DFT results

crystal	space group	case	functional	remark	result
gas-phase formation of RhHF5 and AlH2F from RhF6 and AlH3 via ligand exchange	-	-	PW6B95-D3(BJ)//ωB97X-D3(BJ)	not checked against measurements; a species has a lower, rearranged form	298 K reaction enthalpy -248.0 kJ mol⁻¹
amorphous In-Ga-O with In:Ga = 1:5	-	O atom (bonded to 3 Ga at 1.83 to 1.90 Å), quenched structure 2, no defects	LAK on r2SCAN geometries	such values missed their lab check; a learned potential made the glass	¹⁷O NMR quadrupolar coupling parameter C_Q 5.29 MHz
bare Mo(110)	-	reaction Ru(tmm)(CO)3 → C7H5O3Ru* + H* (by C-H scission; Ru(tmm)(CO)3 = tricarbonyl(trimethylenemethane)ruthenium) at a full inhibitor layer of 3-hexyne (bound by hexyne → C6H9* + ½ H2; 3.3 per nm²), 1.54 nm² cell, gas at 10 Pa	transition-state theory on optB88-vdW//r2SCAN+rVV10	not checked against measurements; assumes that the H is carried off; with estimated vibrations	log10(net TOF / s⁻¹) at 150 °C, without competing reactions -24.6; log10(net TOF / s⁻¹) at 250 °C, without competing reactions -20.5; log10(net TOF / s⁻¹) at 350 °C, without competing reactions -17.6
Al:ZrO2 in the antipolar Pbca phase, 6.25 cation% Al, with compensating V_O on 1.56% of O sites	-	epitaxially strained to the (111) plane of the polar phase at -1% biaxial strain, in its own lowest-energy orientation, single Zr30Al2O63 SQS	HSE06 on r2SCAN+rVV10 geometries	not checked against measurements; the polar phase is strongly distorted	energy referenced to the polar Pca21 film 9.5 meV per formula unit
arsenic–rhodium neutral-atom pair in isolation	-	lowest state found, impact parameter b = 0, vs. Ecm	scalar-relativistic MP2	not checked against measurements; far from CCSD(T), as second order isn't enough	minimum approach distance at an energy of 1 eV 1.659 Å; minimum approach distance at an energy of 3 eV 1.610 Å; minimum approach distance at an energy of 10 eV 1.496 Å
zinc-blende BP	F-43m	H on P's site, neutral, H relaxed off the site, 1e20 defects/cm³, 300 K, relaxation-time approximation	PBEsol (partly with r2SCAN force constants) + T-matrix and Boltzmann transport	the same calculation in r2SCAN missed its lab check; from a small supercell, whose images affect the defect strongly	phonon frequency f_50 at 50% of the accumulated κph 2.8 THz; Λph at 50% cumulative κph 780 nm
single In interstitial in amorphous sp² BN	-	q = +3, midgap Fermi level, mean over the most stable site in each supercell	r2SCAN+rVV10 on r2SCAN geometries	not checked against measurements; the glass is a bond-switching model; the glass settled further in some cells; charge or spin leaves the guest in some cells; an electronic state is unsure	solution energy relative to bulk In 4.41 eV; E_sol (ref. free In atom) 1.77 eV
Se vacancy (V_Se) in an unsupported 2H-MoSe2 monolayer	-	-	DFT-HSE06	may be a broken-symmetry spin state; such sites, shapes and spins missed their lab check	total spin moment, charge state -1 1 Bohr magnetons
the aqueous cleavage of the Ge-Si bond of Ge(SiH3)(OH)2-SiH3 (a cluster model of SiGe) by HF2⁻	-	3 further explicit waters, etchant at 1 mol/L, an alternative to the lowest path found, direct path with no adduct	r2SCAN-D4/SMD//B3LYP-D4	this method missed its lab check; ωB97M-V's barriers for Ge and SiGe are far above those from measured etch rates	ΔG‡ at 25 °C (maximum rise in G from the reactants or any prior minimum) 127.9 kJ mol⁻¹
initially bare NiAl(110), after adsorbing 4.3 F per nm²	-	0.92 nm² cell	r2SCAN+rVV10	a rebuilt layer, which a real surface needn't reach	mean QTAIM (Bader) atomic charge in the starting surface, surface Ni subsequently bonded to 1 added F -1.81 e; post-modification mean Bader charge of surface Ni bound to 1 added F -1.47 e; avg. Ni-Al back bond length, surface before modification, intact bonds, surface Ni with 1 added F 2.448 Å; mean bond distance from surface Ni carrying 1 added F to its back-bonded Al neighbours, intact bonds, after modification 2.493 Å
β-silicon nitride	-	N-on-Si antisite, M_tot = 1 μ_B at q = -4, M_tot = 0 μ_B at q = -5	HISS	one charge is never the lowest (negative U); the same atoms are lower as another defect; an unsure charge correction; the carrier changes its orbital on the way; such barriers missed their lab check, and real ones can be far lower	classical e⁻ capture barrier (CCD curve crossing, q_initial = -4) 0.00 eV; Marcus-theory energy barrier to electron capture, initial charge -4 0.01 eV; activation barrier for capture of a hole at charge -5, Marcus model 2.26 eV
bromine–palladium neutral-atom pair in isolation	-	lowest state found, impact parameter b = 0, vs. Ecm	scalar-relativistic Hartree-Fock	not checked against measurements	minimum approach distance at an energy of 1000 eV 0.650 Å; minimum approach distance at an energy of 3000 eV 0.4648 Å
α-AlF3(01-12) with one extra AlF3 formula unit	-	ligand transfer F* + SiCl2(CH3)2 → Cl* + SiFCl(CH3)2, which hands Cl to the added Al atom (originally bonded to 5 F), 1.92 nm² supercell	rev-vdW-DF2//r2SCAN+rVV10	r2SCAN+rVV10 missed its lab check on barriers; the barrier may be largely the molecule's release from another site	ΔE‡ relative to the adsorbed state 1.53 eV; energy of the TS referenced to the separated reactants 0.74 eV; reverse barrier height referenced to the adsorbed products 2.03 eV; overall barrier including desorption (largest rise from any state to a later one) 1.53 eV
Al on Te's site in free-standing monolayer 2H-MoTe2	-	-	rev-vdW-DF2	a lower bound, as the guest's own compounds aren't counted; not checked against measurements	defect formation energy in the neutral charge state, Mo-rich limit, bulk fcc Al as the Al reservoir 1.85 eV; defect formation energy in the neutral charge state, Te-rich limit, bulk fcc Al as the Al reservoir 2.12 eV
amorphous In-Zn-O with In:Zn = 1:3	-	Zn atom (bonded to 4 O; 2.39 Å from the defect) at interstitial H (charge -1; as a hydroxyl; nearest metals Zn at 2.4 Å, Zn at 2.4 Å, In at 2.5 Å, In at 2.6 Å and Zn at 3.4 Å)	DFT-r2SCAN	such values missed their lab check; a learned potential made the glass; it may ionize in a larger cell; metals trap two of the electrons, and in HSE06 such forms are almost never as stable as charge +1	⁶⁷Zn quadrupolar coupling constant C_Q 10.8 MHz; ηQ 0.51
amorphous SiO2 with 4.1 OH per nm², carrying the product of O-H* + MoOF4 → O-MoOF3* + HF	-	H2 adsorbed, surface cell area 1.45 nm²	r2SCAN+rVV10	one patch of a glass that a learned potential made; the slab has a lower form	change in surface dipole moment per simulation cell upon adsorption (positive when its positive end faces outward) 0.00 e Å; ZPVE contribution to the adsorption energy 0.04 eV; harmonic ΔS of adsorption at 250 °C and 1 bar -62 J/(mol K)
Al7BN8	#8	Al-site W, ordered-alloy cell, site 4b, N coordination number 4, mean interatomic distance to these N atoms 1.90 Å	DD-RSH-CAM	the carriers may be the host's own; a charge may not be stable	minimum stable charge q_min -2 e
diamond cubic silicon	-	complex of a substitutional B dopant and interstitial C, charge +1, C3v symmetry, atom: the defect's B, with 1 C and 1 Si as neighbours	DFT-r2SCAN	the structure may be metastable in r2SCAN	∠C–B–Si 179 degrees
gas-phase dissociative electron attachment e⁻ + RuCp(SiH3)(CO) → Ru(SiH3)(CO)⁻ + Cp	-	-	B2GP-PLYP-D3(BJ)//ωB97X-D3(BJ)	not checked against measurements; a ground state's spin is unsure	minimum energy thermochemically required for the reaction at 0 K 2.91 eV
the aqueous conversion of [CuI(H2O)3] (distorted tetrahedral, singlet) to [CuI(H2O)] (linear, singlet)	-	balanced by liquid water	PBE0-D3(BJ)/SMD//B3LYP-D4 with no outer waters	not checked against measurements	standard Gibbs energy change at 25 °C -12.6 kJ mol⁻¹
monoclinic Nb12O29	-	-	r2SCAN+rVV10//rev-vdW-DF2	not checked against measurements; has imaginary modes; open d shells are described poorly without a U	harmonic formation enthalpy at 298 K relative to solid Nb and gaseous O2 at 1 bar -2.893 eV per atom
Al-site Ru at the symmetric tilt grain boundary with (112) boundary plane and [1-10] tilt axis in θ-CuAl2	-	0.83 nm² per solute atom	DFT-PBEsol	not checked against measurements; a lower, rearranged form isn't counted; the fracture surfaces are metastable	Rice-Wang embrittlement energy per solute atom, signed negative for embrittlers and positive for cohesion enhancers, solute not redistributed after cleavage 1.21 eV
SiF4_ads → SiF3_ads + F_ads on silicon-terminated NbSi2(10-12)	-	-	harmonic transition-state theory on r2SCAN+rVV10//rev-vdW-DF2	the same calculation in rev-vdW-DF2 missed its lab check on barriers	log10(kf/s⁻¹) at 200 °C 4.7; log10(kf/s⁻¹) at 300 °C 5.9; log10(kf/s⁻¹) at 400 °C 6.7; common logarithm of the rate constant of the back reaction in s⁻¹ per site, at 300 °C and unit coverages 3.9; log10 of the reactive sticking probability at 300 °C -6.9
bare TiN(100)	-	reaction HfCp(OMe)3 → Hf(C5H5)(OMe)2* + OMe* (HfCp(OMe)3 = (cyclopentadienyl)trimethoxohafnium), 1.16 nm² cell	RPBE//r2SCAN+rVV10	r2SCAN+rVV10 missed its lab check on barriers; crowded by its periodic images	ΔE‡ (from the adsorbed state) 1.22 eV; transition-state energy referenced to the reactants at infinite separation 1.01 eV